| Compound | Space group | Method | Net magnetic moment [μB/atom] |
|---|---|---|---|
| Na₂CdTeS | P3m1, trigonal | DFT-r2SCAN | 0.00 |